Relaxed structures from a DFT study of H on N's site at the threading edge (a-type) dislocation in AlN (P63mc)

They can include metastable forms and reference structures, such as a clean host or a free molecule. Learned potentials proposed many of the starting structures, and made any amorphous part.

The defect in the dipole's cell (Al340HN339, charge -1, net moment 1 μB), relaxed in r2SCAN:
680
Lattice="26.4386 0 -0.0002 1.6211 26.9622 -0.0001 0 0 9.9566" pbc="T T T"
Al 24.265 21.612 0.034
N 8.992 9.051 1.821
N 22.176 0.116 1.901
N 18.905 0.154 1.9
N 25.492 0.246 1.901
N 2.38 0.427 1.897
N 15.573 0.364 1.895
N 5.693 0.601 1.898
N 12.255 0.572 1.896
N 8.973 0.671 1.898
N 20.563 2.796 1.896
N 23.793 2.81 1.897
N 0.632 2.927 1.898
N 17.321 2.882 1.897
N 3.951 3.102 1.899
N 14.014 3.073 1.898
N 7.31 3.308 1.901
N 10.658 3.298 1.9
N 19.009 5.505 1.894
N 22.182 5.466 1.893
N 25.366 5.509 1.895
N 2.155 5.638 1.899
N 15.807 5.626 1.899
N 12.521 5.848 1.906
N 5.455 5.856 1.907
N 8.99 6.244 1.933
N 20.663 8.182 1.885
N 23.722 8.176 1.885
N 17.625 8.279 1.885
N 26.774 8.264 1.885
N 3.339 8.449 1.881
N 14.638 8.456 1.882
N 6.217 8.738 1.857
N 11.765 8.738 1.857
N 22.199 10.883 1.876
N 25.181 10.931 1.876
N 19.225 10.961 1.878
N 1.691 11.104 1.878
N 16.285 11.134 1.879
N 4.596 11.354 1.873
N 13.383 11.366 1.873
N 7.494 11.604 1.858
N 10.489 11.607 1.859
N 20.739 13.633 1.868
N 23.679 13.594 1.862
N 17.82 13.816 1.875
N 26.6 13.761 1.871
N 3.068 14.005 1.875
N 14.911 14.032 1.876
N 5.996 14.217 1.871
N 11.984 14.227 1.871
N 8.991 14.292 1.869
N 22.233 16.288 1.858
N 25.092 16.404 1.866
N 19.346 16.478 1.863
N 1.544 16.662 1.87
N 16.437 16.708 1.874
N 4.487 16.859 1.875
N 13.491 16.881 1.875
N 7.481 16.964 1.875
N 10.496 16.971 1.875
N 21.015 19.092 1.855
N 26.31 19.284 1.874
N 18.062 19.37 1.866
N 2.888 19.496 1.874
N 15.069 19.536 1.877
N 5.923 19.616 1.88
N 12.039 19.637 1.88
N 8.982 19.665 1.881
N 24.276 21.779 1.916
N 19.998 21.922 1.862
N 27.497 22.041 1.889
N 16.823 22.136 1.883
N 4.238 22.212 1.889
N 7.397 22.309 1.888
N 10.544 22.328 1.887
N 13.683 22.268 1.885
N 22.131 24.346 1.907
N 25.556 24.516 1.903
N 18.723 24.622 1.891
N 2.453 24.723 1.896
N 15.423 24.834 1.891
N 5.73 24.887 1.893
N 8.966 24.974 1.893
N 12.184 24.957 1.892
H 23.641 18.782 2.001
Al 22.177 1.925 2.475
Al 18.933 1.966 2.473
Al 25.453 2.036 2.477
Al 2.323 2.212 2.478
Al 15.633 2.158 2.474
Al 5.658 2.398 2.477
Al 12.302 2.373 2.475
Al 8.981 2.481 2.476
Al 20.587 4.595 2.477
Al 23.78 4.607 2.478
Al 0.567 4.715 2.48
Al 17.386 4.681 2.477
Al 3.842 4.885 2.483
Al 14.125 4.862 2.48
Al 7.204 5.093 2.502
Al 10.769 5.086 2.501
Al 19.113 7.302 2.481
Al 22.19 7.261 2.48
Al 25.276 7.304 2.482
Al 1.907 7.426 2.485
Al 16.063 7.421 2.483
Al 4.909 7.618 2.487
Al 13.071 7.613 2.485
Al 7.736 7.923 2.492
Al 10.246 7.921 2.492
Al 20.691 9.974 2.479
Al 23.704 9.966 2.479
Al 17.702 10.077 2.48
Al 26.707 10.058 2.48
Al 3.226 10.245 2.479
Al 14.755 10.257 2.478
Al 6.127 10.511 2.476
Al 11.855 10.513 2.475
Al 8.991 10.747 2.474
Al 19.232 12.75 2.475
Al 22.201 12.663 2.475
Al 25.183 12.714 2.476
Al 1.684 12.899 2.475
Al 16.301 12.934 2.476
Al 4.593 13.143 2.476
Al 13.389 13.155 2.476
Al 7.509 13.354 2.479
Al 10.473 13.357 2.478
Al 20.736 15.404 2.467
Al 23.695 15.351 2.468
Al 26.616 15.547 2.465
Al 17.826 15.612 2.473
Al 3.07 15.802 2.475
Al 14.913 15.828 2.474
Al 6.007 15.992 2.478
Al 11.972 16.002 2.478
Al 8.989 16.062 2.478
Al 22.294 17.987 2.531
Al 25.068 18.131 2.534
Al 19.428 18.261 2.452
Al 1.459 18.464 2.457
Al 16.512 18.507 2.469
Al 4.435 18.646 2.474
Al 7.462 18.745 2.476
Al 13.526 18.668 2.474
Al 10.502 18.752 2.476
Al 21.283 20.782 2.543
Al 25.927 21.074 2.453
Al 18.321 21.151 2.463
Al 2.686 21.276 2.471
Al 15.213 21.322 2.469
Al 5.838 21.4 2.473
Al 12.096 21.424 2.472
Al 8.972 21.451 2.474
Al 23.93 23.506 2.459
Al 20.348 23.694 2.458
Al 27.274 23.811 2.468
Al 17.017 23.918 2.465
Al 4.125 23.993 2.472
Al 7.362 24.097 2.473
Al 10.568 24.119 2.472
Al 13.774 24.057 2.469
Al 22.165 26.19 2.468
Al 25.482 26.301 2.472
Al 18.816 26.414 2.468
Al 2.373 26.503 2.475
Al 15.493 26.626 2.47
Al 5.687 26.675 2.474
Al 8.964 26.77 2.473
Al 12.215 26.754 2.472
N 7.705 7.833 4.344
N 10.277 7.831 4.344
N 8.992 10.717 4.33
N 23.698 15.337 4.34
N 20.724 15.385 4.345
N 26.631 15.523 4.348
N 19.376 18.219 4.325
N 1.495 18.431 4.346
N 21.307 20.774 4.342
N 18.928 1.992 4.387
N 22.179 1.953 4.388
N 25.456 2.069 4.387
N 2.328 2.247 4.387
N 15.628 2.188 4.386
N 5.665 2.429 4.391
N 12.297 2.401 4.39
N 8.982 2.505 4.391
N 20.588 4.61 4.382
N 23.781 4.625 4.383
N 0.565 4.737 4.384
N 17.387 4.697 4.383
N 3.84 4.909 4.388
N 14.128 4.883 4.387
N 7.223 5.128 4.395
N 10.752 5.12 4.394
N 19.117 7.299 4.374
N 22.191 7.262 4.374
N 25.273 7.305 4.374
N 1.894 7.421 4.372
N 16.076 7.41 4.372
N 4.878 7.594 4.365
N 13.102 7.588 4.365
N 20.688 9.963 4.368
N 23.706 9.957 4.367
N 26.712 10.044 4.367
N 17.696 10.059 4.368
N 3.233 10.224 4.367
N 14.749 10.234 4.367
N 6.133 10.482 4.356
N 11.851 10.484 4.356
N 22.198 12.649 4.36
N 19.218 12.728 4.362
N 25.193 12.697 4.361
N 1.702 12.875 4.363
N 16.284 12.907 4.366
N 4.611 13.117 4.363
N 13.374 13.131 4.364
N 7.52 13.332 4.353
N 10.465 13.335 4.353
N 17.803 15.579 4.361
N 3.09 15.773 4.364
N 14.896 15.804 4.365
N 6.021 15.973 4.362
N 8.991 16.047 4.361
N 11.961 15.984 4.362
N 22.29 18.016 4.378
N 25.051 18.156 4.393
N 16.487 18.485 4.362
N 4.455 18.63 4.366
N 7.469 18.737 4.368
N 10.501 18.744 4.368
N 13.516 18.655 4.367
N 18.312 21.145 4.368
N 26.043 21.06 4.354
N 2.71 21.274 4.377
N 15.21 21.321 4.374
N 5.846 21.404 4.377
N 12.096 21.426 4.375
N 8.976 21.455 4.376
N 23.903 23.58 4.388
N 20.34 23.715 4.379
N 17.016 23.936 4.38
N 27.284 23.854 4.387
N 4.132 24.017 4.384
N 7.367 24.114 4.382
N 10.57 24.133 4.38
N 13.774 24.072 4.38
N 22.159 26.225 4.393
N 25.484 26.344 4.389
N 18.809 26.448 4.383
N 2.381 26.544 4.387
N 5.694 26.706 4.387
N 15.489 26.653 4.384
N 8.968 26.793 4.386
N 12.214 26.776 4.385
Al 5.44 5.863 4.942
Al 12.535 5.854 4.941
Al 8.988 6.297 4.862
Al 8.991 8.991 4.943
Al 20.897 19.084 4.923
Al 20.012 21.921 4.935
Al 22.183 0.134 4.962
Al 18.909 0.174 4.958
Al 25.488 0.267 4.966
Al 15.576 0.388 4.96
Al 2.376 0.454 4.965
Al 5.691 0.622 4.963
Al 12.256 0.592 4.96
Al 8.973 0.688 4.961
Al 20.566 2.809 4.962
Al 23.796 2.826 4.963
Al 0.63 2.948 4.964
Al 17.324 2.899 4.96
Al 3.947 3.126 4.962
Al 14.017 3.094 4.959
Al 7.309 3.332 4.955
Al 10.659 3.322 4.954
Al 19.016 5.51 4.962
Al 22.183 5.472 4.963
Al 25.362 5.518 4.963
Al 2.144 5.648 4.959
Al 15.819 5.632 4.957
Al 20.665 8.177 4.966
Al 23.722 8.173 4.966
Al 17.629 8.268 4.966
Al 26.772 8.259 4.967
Al 3.333 8.435 4.967
Al 14.644 8.438 4.966
Al 6.221 8.703 4.958
Al 11.761 8.702 4.957
Al 19.218 10.946 4.967
Al 22.199 10.874 4.968
Al 25.188 10.921 4.967
Al 1.702 11.088 4.966
Al 16.275 11.113 4.966
Al 4.609 11.332 4.965
Al 13.371 11.341 4.964
Al 7.505 11.576 4.963
Al 10.478 11.578 4.963
Al 20.73 13.618 4.965
Al 23.685 13.584 4.968
Al 26.618 13.746 4.964
Al 17.804 13.791 4.964
Al 3.086 13.984 4.964
Al 14.894 14.009 4.964
Al 6.01 14.198 4.965
Al 11.97 14.207 4.965
Al 8.99 14.277 4.964
Al 22.229 16.258 4.963
Al 25.107 16.372 4.961
Al 19.327 16.453 4.96
Al 1.558 16.647 4.962
Al 16.422 16.686 4.962
Al 4.497 16.845 4.966
Al 13.479 16.865 4.965
Al 7.484 16.954 4.966
Al 10.492 16.96 4.966
Al 26.396 19.304 4.956
Al 18.04 19.35 4.955
Al 2.899 19.486 4.966
Al 15.062 19.525 4.964
Al 5.925 19.613 4.968
Al 12.035 19.632 4.966
Al 8.981 19.663 4.967
Al 24.364 21.792 5.01
Al 16.83 22.14 4.957
Al 27.503 22.065 4.971
Al 4.232 22.222 4.967
Al 7.394 22.317 4.966
Al 10.544 22.335 4.965
Al 13.686 22.274 4.963
Al 22.161 24.367 4.959
Al 25.543 24.532 4.98
Al 18.736 24.647 4.958
Al 2.443 24.749 4.968
Al 5.724 24.906 4.965
Al 15.429 24.852 4.961
Al 8.965 24.989 4.964
Al 12.186 24.971 4.962
Al 23.612 19.091 5.17
N 6.218 8.737 6.836
N 11.764 8.737 6.836
N 8.992 9.05 6.799
N 7.494 11.604 6.837
N 10.489 11.606 6.837
N 20.727 13.615 6.845
N 23.679 13.588 6.845
N 26.609 13.749 6.849
N 5.998 14.215 6.849
N 11.983 14.226 6.849
N 8.991 14.292 6.847
N 22.203 16.217 6.815
N 25.113 16.345 6.819
N 19.324 16.459 6.847
N 20.845 19.035 6.776
N 26.415 19.297 6.823
N 18.01 19.365 6.849
N 19.961 21.926 6.827
N 24.421 21.881 6.823
N 22.177 0.121 6.88
N 18.905 0.155 6.878
N 25.497 0.257 6.879
N 2.381 0.43 6.875
N 15.573 0.364 6.874
N 5.693 0.602 6.876
N 12.255 0.572 6.875
N 8.974 0.672 6.877
N 20.562 2.798 6.874
N 23.793 2.812 6.876
N 0.634 2.93 6.877
N 17.321 2.882 6.876
N 3.952 3.103 6.877
N 14.014 3.072 6.876
N 7.31 3.308 6.879
N 10.658 3.298 6.879
N 19.009 5.505 6.872
N 22.181 5.466 6.871
N 25.366 5.509 6.873
N 2.156 5.638 6.878
N 15.807 5.625 6.877
N 12.521 5.848 6.884
N 5.455 5.856 6.885
N 8.99 6.243 6.912
N 20.663 8.181 6.863
N 23.722 8.175 6.863
N 17.624 8.276 6.863
N 26.775 8.263 6.863
N 3.34 8.448 6.86
N 14.637 8.454 6.86
N 22.198 10.88 6.854
N 25.182 10.928 6.854
N 19.221 10.954 6.855
N 1.694 11.1 6.856
N 16.282 11.13 6.857
N 4.598 11.353 6.851
N 13.382 11.364 6.851
N 17.813 13.806 6.853
N 3.072 14.002 6.854
N 14.907 14.03 6.854
N 1.551 16.66 6.854
N 16.425 16.705 6.853
N 4.493 16.857 6.853
N 13.485 16.881 6.853
N 7.483 16.963 6.854
N 10.495 16.97 6.854
N 2.918 19.493 6.853
N 15.048 19.537 6.853
N 5.934 19.617 6.857
N 12.032 19.638 6.857
N 8.983 19.666 6.858
N 16.81 22.139 6.855
N 27.529 22.052 6.861
N 4.248 22.215 6.864
N 7.4 22.31 6.865
N 10.543 22.33 6.864
N 13.678 22.27 6.862
N 22.135 24.345 6.888
N 18.723 24.623 6.871
N 25.573 24.552 6.89
N 2.459 24.73 6.873
N 15.422 24.835 6.868
N 5.732 24.889 6.871
N 8.966 24.975 6.871
N 12.184 24.958 6.87
N 23.589 18.977 7.028
Al 22.174 17.941 7.42
Al 25.135 18.105 7.409
Al 18.293 21.148 7.445
Al 25.976 21.07 7.445
Al 2.703 21.275 7.449
Al 15.205 21.323 7.446
Al 20.348 23.682 7.442
Al 27.282 23.816 7.449
Al 17.015 23.918 7.443
Al 4.128 23.995 7.45
Al 13.772 24.058 7.447
Al 22.166 26.189 7.448
Al 18.817 26.413 7.447
Al 15.493 26.626 7.448
Al 22.176 1.927 7.454
Al 18.933 1.966 7.452
Al 25.455 2.042 7.457
Al 2.324 2.214 7.457
Al 15.633 2.158 7.453
Al 5.658 2.399 7.456
Al 12.302 2.373 7.453
Al 8.981 2.482 7.454
Al 20.587 4.596 7.456
Al 23.78 4.608 7.457
Al 0.567 4.717 7.459
Al 17.386 4.681 7.456
Al 3.842 4.885 7.461
Al 14.125 4.861 7.459
Al 7.204 5.093 7.481
Al 10.769 5.086 7.479
Al 19.112 7.301 7.459
Al 22.19 7.261 7.458
Al 25.276 7.304 7.46
Al 1.908 7.426 7.463
Al 16.062 7.419 7.461
Al 4.909 7.617 7.465
Al 13.07 7.612 7.463
Al 7.736 7.922 7.471
Al 10.246 7.92 7.47
Al 20.69 9.972 7.457
Al 23.704 9.965 7.457
Al 17.699 10.072 7.458
Al 26.708 10.057 7.459
Al 3.228 10.243 7.458
Al 14.753 10.255 7.457
Al 6.128 10.511 7.454
Al 11.854 10.512 7.454
Al 8.992 10.747 7.452
Al 19.223 12.739 7.455
Al 22.199 12.659 7.453
Al 25.185 12.711 7.454
Al 1.69 12.893 7.455
Al 16.296 12.928 7.455
Al 4.596 13.141 7.455
Al 13.387 13.154 7.454
Al 7.51 13.353 7.457
Al 10.472 13.356 7.457
Al 20.714 15.378 7.457
Al 23.692 15.353 7.455
Al 26.626 15.531 7.458
Al 17.808 15.597 7.452
Al 3.077 15.798 7.453
Al 14.904 15.825 7.453
Al 6.011 15.99 7.457
Al 11.968 16.001 7.456
Al 8.989 16.061 7.457
Al 19.351 18.237 7.464
Al 1.494 18.465 7.463
Al 16.477 18.503 7.451
Al 4.452 18.644 7.456
Al 7.467 18.745 7.455
Al 13.514 18.668 7.453
Al 10.5 18.752 7.455
Al 21.164 20.693 7.475
Al 5.843 21.401 7.451
Al 12.093 21.425 7.45
Al 8.973 21.451 7.452
Al 23.956 23.519 7.468
Al 7.363 24.098 7.451
Al 10.568 24.12 7.45
Al 25.489 26.32 7.461
Al 2.376 26.508 7.454
Al 5.688 26.677 7.452
Al 8.964 26.771 7.451
Al 12.215 26.755 7.45
Al 23.597 19.321 9.1
N 21.203 20.74 9.25
N 1.894 7.42 9.35
N 4.878 7.594 9.343
N 13.102 7.588 9.343
N 7.705 7.833 9.322
N 10.277 7.831 9.322
N 20.688 9.963 9.346
N 23.706 9.957 9.346
N 26.712 10.044 9.346
N 17.696 10.059 9.347
N 3.233 10.224 9.346
N 14.749 10.234 9.346
N 6.133 10.482 9.334
N 11.851 10.484 9.334
N 8.992 10.717 9.309
N 22.199 12.648 9.338
N 19.22 12.728 9.343
N 25.192 12.697 9.339
N 1.701 12.875 9.344
N 16.284 12.906 9.345
N 4.611 13.117 9.342
N 13.374 13.131 9.342
N 7.519 13.332 9.332
N 10.465 13.335 9.332
N 23.697 15.345 9.332
N 20.731 15.384 9.339
N 26.623 15.522 9.343
N 17.803 15.577 9.34
N 3.089 15.773 9.342
N 14.896 15.804 9.344
N 6.02 15.973 9.341
N 8.991 16.047 9.34
N 11.961 15.984 9.341
N 22.249 17.999 9.278
N 25.085 18.128 9.269
N 19.381 18.222 9.349
N 16.485 18.485 9.344
N 4.455 18.631 9.348
N 7.47 18.737 9.348
N 10.5 18.744 9.347
N 13.515 18.655 9.347
N 26.089 21.06 9.349
N 18.928 1.991 9.365
N 22.179 1.95 9.367
N 25.456 2.066 9.367
N 2.328 2.247 9.366
N 15.628 2.187 9.364
N 5.665 2.429 9.37
N 12.297 2.401 9.368
N 8.982 2.506 9.369
N 20.588 4.609 9.361
N 23.781 4.624 9.361
N 0.565 4.736 9.362
N 17.388 4.697 9.362
N 3.839 4.909 9.367
N 14.128 4.883 9.366
N 7.223 5.128 9.374
N 10.752 5.12 9.373
N 19.117 7.299 9.352
N 22.191 7.262 9.352
N 25.273 7.304 9.352
N 16.077 7.41 9.35
N 1.489 18.438 9.355
N 18.283 21.154 9.35
N 2.73 21.279 9.356
N 15.202 21.322 9.352
N 5.851 21.405 9.355
N 12.094 21.426 9.353
N 8.977 21.455 9.354
N 23.897 23.541 9.392
N 20.334 23.708 9.361
N 17.011 23.938 9.359
N 27.291 23.852 9.367
N 4.135 24.019 9.362
N 7.368 24.115 9.36
N 10.57 24.133 9.359
N 13.772 24.073 9.359
N 22.159 26.219 9.372
N 25.482 26.334 9.376
N 18.809 26.447 9.362
N 2.382 26.544 9.366
N 5.695 26.707 9.365
N 15.488 26.655 9.362
N 8.968 26.794 9.364
N 12.214 26.777 9.363
Al 8.988 6.297 9.84
Al 22.182 0.128 9.94
Al 18.91 0.171 9.935
Al 25.486 0.26 9.945
Al 15.576 0.388 9.938
Al 2.376 0.453 9.944
Al 5.691 0.623 9.941
Al 12.255 0.593 9.938
Al 8.973 0.689 9.939
Al 20.566 2.807 9.941
Al 23.795 2.824 9.942
Al 0.629 2.946 9.942
Al 17.324 2.898 9.938
Al 3.947 3.126 9.94
Al 14.017 3.094 9.937
Al 7.309 3.332 9.933
Al 10.659 3.322 9.932
Al 19.016 5.51 9.94
Al 22.183 5.471 9.942
Al 25.362 5.518 9.941
Al 2.144 5.648 9.938
Al 15.819 5.632 9.936
Al 5.439 5.863 9.921
Al 12.535 5.854 9.919
Al 20.665 8.177 9.944
Al 23.722 8.172 9.944
Al 17.629 8.268 9.945
Al 26.771 8.259 9.945
Al 3.332 8.435 9.945
Al 14.645 8.438 9.944
Al 6.221 8.703 9.936
Al 11.761 8.702 9.935
Al 8.991 8.991 9.922
Al 19.219 10.946 9.946
Al 22.199 10.874 9.945
Al 25.187 10.922 9.945
Al 1.701 11.088 9.945
Al 16.275 11.112 9.945
Al 4.609 11.332 9.943
Al 13.371 11.342 9.943
Al 7.504 11.576 9.941
Al 10.477 11.578 9.941
Al 20.733 13.619 9.944
Al 23.685 13.59 9.94
Al 26.613 13.748 9.943
Al 17.805 13.791 9.944
Al 3.084 13.985 9.943
Al 14.895 14.009 9.943
Al 6.009 14.198 9.944
Al 11.97 14.207 9.944
Al 8.99 14.277 9.943
Al 22.238 16.3 9.934
Al 25.096 16.418 9.928
Al 19.33 16.45 9.938
Al 1.554 16.649 9.937
Al 16.425 16.687 9.941
Al 4.494 16.845 9.944
Al 13.48 16.865 9.945
Al 7.483 16.954 9.945
Al 10.491 16.96 9.945
Al 20.95 19.079 9.931
Al 26.333 19.29 9.937
Al 18.043 19.359 9.932
Al 2.894 19.492 9.944
Al 15.061 19.527 9.944
Al 5.924 19.614 9.947
Al 12.035 19.632 9.946
Al 8.981 19.663 9.946
Al 19.995 21.909 9.906
Al 16.817 22.145 9.94
Al 27.515 22.06 9.946
Al 4.24 22.225 9.946
Al 7.396 22.318 9.945
Al 10.543 22.335 9.944
Al 13.682 22.275 9.942
Al 22.166 24.353 9.931
Al 25.531 24.497 9.945
Al 18.734 24.645 9.933
Al 2.443 24.748 9.944
Al 5.726 24.907 9.944
Al 15.427 24.855 9.939
Al 8.965 24.989 9.942
Al 12.185 24.972 9.941
